Simulation summary

| Crystal | Space group | Method | Theoretical density [g/cm^3] | Mean nearest-neighbour distance [angstrom] | a [angstrom] | Unit cell dimension c [angstrom] | Mean first-shell distance at the In site [angstrom] |
|---|---|---|---|---|---|---|---|
| InB2As3 | P-3m1 | PBE+D3(BJ) | 5.780 | 2.133 | 3.375 | 21.04 | 2.448 |